Calculated properties

- SiO₂ (amorphous, 1.4 free OH/nm²), one impact of a neutral 25 eV Ne atom, normal incidence, impact line 0.34 Å from an O atom 0.6 Å below the top and 1.46 Å from a Si atom 1.2 Å below the top, slab at 0 K: r²SCAN+rVV10 on r²SCAN geometries (remark: not checked against measurements; one trajectory, not a mean; a learned potential made the glass) energy of the relaxed post-impact slab and all outgoing species at rest, relative to the initial slab plus the isolated projectile 1.65 eV
- SiH₂Cl₂ on hydroxylated α-Al₂O₃(0001) (5.1 terminal OH, 5.1 bridging OH per nm²), molecular adsorption, coverage 0.73 nm⁻²: HSE06-D3//r²SCAN+rVV10 (remark: not checked against measurements; at best metastable, as a reacted form is lower in r2SCAN+rVV10) adsorption energy (negative if bound) -0.69 eV
- c-In₂O₃, Na substitutional on In (Na_{In}), In(C2) site, q = -2, without phonon-carrier scattering, n_def = 1e20 cm⁻³, T = 300 K, RTA: r²SCAN + T-matrix and Boltzmann transport (remark: this method missed its lab check on dopants that give free carriers; the defect's scattering is probably a little low; the change in the bonds probably reaches beyond the atoms calculated) phonon frequency f_50 at 50% of the accumulated κph 1.5 THz, phonon MFP at 50% thermal conductivity accumulation 120 nm
- reaction of H₃O⁺(aq) with the SiGe model cluster SiH₂(GeH₃)-OH that hydrolyzes the Si–O bond, 3 added explicit waters, c(etchant) = 1 mol/L, along the associative path: ωB97M-V/C-PCM//B3LYP-D4 (remark: this method missed its lab check; probably too high, as the hydronium must stay beside the bond) maximum Gibbs energy rise from the reactants or any minimum to a later transition state at 25 °C 46.8 kJ/mol, log10 of the Eyring rate constant per bond (s⁻¹) at 25 °C and 1 M etchant 4.6
- gaseous WCl5(thf), name: pentachloro(tetrahydrofuran)tungsten: G0W0@ωB97X-D3(BJ)//ωB97X-D3(BJ) (remark: not checked against measurements) binding energy of occupied level 31, counted from the highest, with levels of like energy grouped 25.3 eV, binding energy of occupied level 32, counted from the highest, with levels of like energy grouped 26.0 eV, binding energy of occupied level 33, counted from the highest, with levels of like energy grouped 33.5 eV
- single Co adatom on Al(111) with Si in a quarter of its top layer: transition-state theory on PBEsol (remark: not checked against measurements; the adatom is metastable, as it's lower once it enters or rearranges the surface; it's partly embedded in the top layer; the added element's arrangement is assumed; the prefactor is assumed, and may be tenfold off) site-to-site jump frequency per path along the easiest direction at 25 °C 2.5e-11 s⁻¹, site-to-site jump frequency per path along the easiest direction at 100 °C 1.6e-06 s⁻¹, site-to-site jump frequency per path along the easiest direction at 250 °C 0.51 s⁻¹, site-to-site jump frequency per path along the easiest direction at 400 °C 610 s⁻¹
- amorphous In-Zn oxide (In:Zn = 1:2), O atom (bonded to 1 In and 3 Zn; 2.84 Å from the defect) at interstitial H (charge -1; as a hydroxyl; nearest metals Zn at 2.3 Å, In at 2.4 Å, Zn at 2.5 Å, Zn at 2.6 Å and In at 3.1 Å): HSE06 on r²SCAN geometries (remark: such values missed their lab check; a learned potential made the glass; it may ionize in a larger cell; metals trap two of the electrons, and in HSE06 such forms are almost never as stable as charge +1; includes a lasting rearrangement of the glass; the sign means little, as η is near 1) C_Q (e²qQ/h) of ¹⁷O 1.52 MHz
- OH adsorbed on bare Cu(110), coverage 0.93 per nm², intact: r²SCAN+rVV10 d_min(O_ads-Cu_surf) 1.93 Å, largest change in oxygen-hydrogen bond length on adsorption -0.010 Å
- AbA–BcB stacking of bilayer MoSSe with its Se-Mo-S sheets in Se-to-Se contact, P⊥ = 2 GPa, sites bottom → top, anions uppercase: optB86b-vdW (remark: not checked against measurements) change in electrostatic potential from the bottom vacuum to the top vacuum -60.2 mV, interlayer C-mode frequency (rigid-layer approximation) 24.8 cm-1, rigid-layer compressional mode frequency 42.7 cm-1, energy spacing between the highest and second-highest valence bands at K 73 meV, ⟨φ⟩_top − ⟨φ⟩_bottom (layer averages of the electrostatic potential at the atoms) -55.5 mV
- bare (100) face of TiN, C atom (bonded to 3 H and C; 4.3 Å above the adsorbate-free surface's top heavy atom) of intact adsorbed tBuCOOH, 0.86 nm⁻² coverage: r²SCAN ΔSCF on r²SCAN+rVV10 geometries (remark: not checked against measurements; at best metastable, as a reacted form is lower; the hole is probably overscreened in this small cell; a charge-transfer final state, so the main line may lie higher) core-level C 1s binding-energy shift (relative to C bonded to 3 H and C in gaseous tBuCOOH, a mean over 3 such atoms, after adding the adsorbate-free surface's work function) -1.76 eV, final-state (screening) part of the C 1s shift (relative to C bonded to 3 H and C in gaseous tBuCOOH, a mean over 3 such atoms, after adding the adsorbate-free surface's work function) -1.38 eV
- bare (101) surface of anatase TiO₂, F atom (bonded to Si, and to Ti of the surface; one of 2 alike) of intact adsorbed SiF4, 0.86 nm⁻² coverage: HSE06 ΔSCF on r²SCAN+rVV10 geometries (remark: not checked against measurements; at best metastable, as a reacted form is lower) F 1s binding energy shift relative to F bonded to Si in gas-phase SiF₄ -3.19 eV
- Ga₂O₃ in the amorphous state, Ga atom (neighbours O at 1.84, 1.85, 1.89 and 1.91 Å; nearest metal Ga at 3.01 Å; 4.41 Å from the defect) at an O vacancy with one H 2.5 Å away (charge 0; as H on metal; the missing O was bonded to 3 Ga; the metals nearest to the vacant site are Ga at 1.8 Å, Ga at 1.8 Å, Ga at 2.5 Å, Ga at 3.1 Å and Ga at 3.4 Å): HSE06 on r²SCAN geometries (remark: not checked against measurements; a learned potential made the glass; this method's Ga and In couplings were 30 to 70% too small in two measured radicals; the isotropic part lacks core polarization; this form is never the stable one in HSE06) ⁶⁹Ga isotropic HFC constant 87.0 MHz, principal hyperfine parameter Aii(⁶⁹Ga), smallest by absolute value 83.0 MHz, principal ⁶⁹Ga hyperfine coupling constant of intermediate magnitude 84.0 MHz, principal value of A(⁶⁹Ga) with the largest magnitude 95.0 MHz
- carbon-bridged OSG (SiCOH) with bridging CH₂:O = 1:3 (model Si₃₂C₁₆O₄₈H₃₂), reaction Si-C + CH3OH → Si-OCH3 + H-C of one molecule with one Si-C bond, minimum encountered when sampling such bonds: r²SCAN+rVV10 (remark: this method missed its lab check on reaction energies; the glass is a bond-switching model) product-state energy with the free molecule plus empty glass as the zero of energy (negative = more stable) -1.32 eV
- Ge-I, substitutional Cd (Cd_{Ge}), at the measured lattice, charge 0, spin 1, about C3v symmetry, nucleus: Ge with 4 Ge at 2.45 to 2.46 Å, 3.94 Å from the atom with the most spin, mean of 6 alike: DD-PBE0 on HSE06 geometries (remark: probably depends on the cell's size; sensitive to the k-mesh; the isotropic part lacks core polarization) a_iso(⁷³Ge) -1.12 MHz, b(⁷³Ge) (hyperfine tensor with A∥ = a + 2b) -0.92 MHz
- layered hexagonal (held flat) AlN with Mg on 8.33% of the cation sites and Si on 8.33% of the cation sites, clamped to the wurtzite phase's (0001) plane at -3% biaxial strain, one quasi-random Al40Mg4Si4N48 cell: LDA (remark: not checked against measurements) lattice parameter a 3.001 Å, lattice parameter c 4.586 Å
- unmodified tantalum (110), ordered monolayer of the phosphonic acid C4H11O3P (R-PO(OH)2 → RPO3* + H2, R = butyl): optB88-vdW on rev-vdW-DF2 geometries (remark: this kind of calculation missed its lab check) surface density that minimises the energy per adsorbed molecule (3.72, 4.35 and 5.21 compared) 3.72 molecules/nm²
- gas-phase formation of IrH₄F₂ and AlH₂F from IrH₃F₃ and AlH₃ via ligand exchange: ωB97X-D3(BJ) (remark: a species has a lower, rearranged form; a species is a high-lying quartet, not what would really form) quartet-path activation entropy (298 K, 1 bar) relative to the isolated reactants -144.1 J/(mol K), ΔZPE‡ (quartet path, from separated reactants) 0.0 kJ/mol
- In-Ga-Zn oxide (amorphous, 3:2:1 metal atomic ratio), O atom (bonded to 2 In and 2 Ga; 2.71 Å from the defect) at interstitial H (charge +1; as a hydroxyl; nearest metals In at 2.4 Å, In at 2.6 Å, Ga at 3.0 Å, In at 3.1 Å and In at 3.3 Å): r2SCAN (remark: not checked against measurements; a learned potential made the glass; without the cell's charged background, about 0.2 eV higher per unit of positive charge; with the core hole its sign may differ) initial-state chemical shift of the O 1s binding energy from its mean in the defect-free film 0.37 eV, initial-state O 1s core-level binding energy shift relative to the same atom in the defect-free structure -0.16 eV
- bare zinc-blende ZnS(110), etch step XeF2(g) → F (on 1 Zn) + XeF (on 1 S) (XeF2 breaking its Xe-F bond), 1.22 nm² cell: RPBE//r²SCAN+rVV10 (remark: not checked against measurements) adsorption energy of the unreacted molecule (negative = exothermic) -0.04 eV, reaction energy relative to the separated reactants 0.10 eV
- cubic ZnS:I (F-43m) with I_S on 1.56% of S sites, 4.0×10²⁰ cm⁻³, periodic neutral impurities, r2SCAN lattice of the undoped host, spin-orbit coupling neglected: LAK on r²SCAN geometries (remark: not checked against measurements) EF − E_CBM 0.669 eV
- Ta interstitial in a-TiB₂, initial guess: largest voids, structure relaxed, mean across sites: r2SCAN (remark: not checked against measurements; a learned potential made the glass; the glass settled further at some sites) solution energy referenced to bulk Ta -1.17 eV
- diamond cubic Si (Fd-3m), Ga on Si's site next to Zn on Si's site, net spin 1 μB at charge 0 and 0 μB at charge -1: HISS + one-dimensional multiphonon theory with HSE06 coupling (remark: the carrier changes its orbital on the way; from an extrapolated curve; other routes probably dominate; such values missed their lab check badly, and real capture can be far faster) direct MPE hole capture cross section at 300 K (initial charge -1) 7e-14 cm²
- hexagonal La₂O₃, Cu substitutional on La (Cu_{La}): r2SCAN net atomic charge of Cu from Bader analysis, defect charge state +4 1.27 e, net atomic charge of Cu from Bader analysis, defect charge state +3 1.26 e, net atomic charge of Cu from Bader analysis, defect charge state +2 1.26 e, net atomic charge of Cu from Bader analysis, defect charge state 0 1.23 e, net atomic charge of Cu from Bader analysis, defect charge state -1 1.07 e, net atomic charge of Cu from Bader analysis, defect charge state -2 0.58 e
- gas-phase reaction Ti(N(CH3)2)4 + Si(NH2)4 → Ti(N(CH3)2)3(NH2) + Si(NH2)3(N(CH3)2), second reactant: a molecular model of an amino group; surface modeled: silicon nitride: ωB97X-D3(BJ) length of the newly formed Ti–N bond in the first product 1.93 Å, BO_Mayer(Ti–N) of the new bond in product 1 1.04, charge on Ti in the first product from Hirshfeld population analysis 0.51 e, new Si–N bond length in the second product 1.72 Å, Mayer bond order (MBO) of the newly formed Si–N bond in the second product 1.11, charge on the silicon centre in the second product by Hirshfeld partitioning 0.47 e
- the reaction CoCp(CO)2* → Co(cyclo[CCHCHCHCH])(CO)2* + H* on Si-terminated CoSi2(111) precovered with 8.1 Cl per nm², 1.49 nm² cell: RPBE//rev-vdW-DF2 (remark: the surface itself rearranges; the layer rearranges into a higher form than its reference, and a lower one may exist; the reactant is unbound in this method, so this means little) forward activation barrier from the adsorbed reactant 3.90 eV
- m-ZrO₂, Mg substitutional on Zr (Mg_{Zr}), total spin moment of 2 μB in the +2 charge state and 1 μB in the +1 charge state: HISS (remark: the same atoms are lower as another defect; the carrier changes its orbital on the way; the host also self-traps holes; from an extrapolated curve; such barriers missed their lab check, and real ones can be far lower) classical h⁺ capture barrier (CCD curve crossing, q_initial = +1) 0.07 eV
- In-Ga-Zn oxide (amorphous, 2:3:1 metal atomic ratio), In atom (with a share of the trapped electrons; neighbours O at 2.13, 2.23, 2.24, 2.31 and 2.60 Å; nearest metal Ga at 2.76 Å; 2.87 Å from the defect) at an O vacancy holding one H (charge -1; as H on metal; the missing O was bonded to 2 In, 1 Ga and 1 Zn; nearest metals In at 2.1 Å, Zn at 2.1 Å, Ga at 2.3 Å, In at 2.9 Å and Ga at 3.4 Å): r²SCAN ΔSCF (remark: not checked against measurements; a learned potential made the glass; it may ionize in a larger cell; metals trap two of the electrons, and in HSE06 such forms are almost never as stable as charge +1; without the cell's charged background, about 0.2 eV higher per unit of positive charge) In 3d chemical shift in binding energy, referenced to the average of all In sites in the defect-free film -0.44 eV
- Ir(111)-(2×2)-O (θ = 1/4, fcc sites), C atom (bonded to 3 C and Ir) of intact adsorbed (1,5-cyclooctadiene)(ethylcyclopentadienyl)iridium, 0.98 nm⁻² coverage: RPBE ΔSCF on r²SCAN+rVV10 geometries (remark: not checked against measurements) core-level C 1s binding-energy shift (relative to C bonded to 3 C and Ir in gaseous Ir(EtCp)(cod), after adding the adsorbate-free surface's work function) 0.43 eV
- clean Si₀.₅Ge₀.₅(100)-p(2×2) with asymmetric dimers after uptake of 6.5 H/nm², reaction 1/2 H2(g) → H(surface), 1.23 nm² supercell: RPBE//r²SCAN+rVV10 (remark: r2SCAN+rVV10 missed its lab check on metals; one random arrangement of the alloy) mean energy of reaction for building up this coverage from zero -0.60 eV, mean differential reaction energy over the coverage step from 4.9 per nm² to this coverage -0.64 eV
- Si₃Ge (space group P-4m2) with 12.5% of the Ge atoms replaced by Tl (1.5×10²¹ cm⁻³), ordered-alloy model without spin-orbit coupling, periodic arrangement of neutral dopant atoms, undoped bulk r2SCAN cell dimensions: TASK on r²SCAN geometries (remark: the same calculation in HSE06 missed its lab check) rigid-band optical mass of the undoped host at the same hole density 0.344 m₀, unscreened plasma energy of the undoped host in the rigid-band approximation at the same hole concentration 2.46 eV
- surface reaction SiH₂Cl₂* → SiH₂Cl* + Cl* over Si-terminated NiSi₂(111) with a preadsorbed Cl density of 8.7 per nm², supercell area of 1.15 nm²: r²SCAN+rVV10//rev-vdW-DF2 (remark: the same calculation in rev-vdW-DF2 missed its lab check on clean surfaces' barriers; the barrier may be too high, as the path starts above the reactants' lowest state; the surface itself rearranges; the layer rearranges into a higher form than its reference, and a lower one may exist) TS energy vs. gas-phase reactant 3.10 eV
- amorphous Ga-Zn oxide (Ga:Zn = 2:1), Zn atom (bonded to 4 O at 1.91 to 2.03 Å) (the lower in coupling of 2 such), defect-free, quenched sample 4: HSE06 on r²SCAN geometries (remark: such values missed their lab check; a learned potential made the glass; the sign means little, as η is near 1) QCC C_Q for Zn-67 -16.4 MHz